Simulation summary

- InGaZnO4 in P2/m, Li on Zn's site next to N on O's site, with its cations ordered, on the O site with 2 Ga + 2 Zn neighbours at a mean 2.03 Å, net spin 2 μB at charge +2 and 1 μB at charge +1, in a metastable form at charge +2: HISS + one-dimensional multiphonon theory with HSE06 coupling (remark: one charge is never the lowest (negative U); such values missed their lab check badly, and real capture can be far faster) direct multiphonon hole capture cross-section at 300 K, charge state +1 2.9e-18 cm²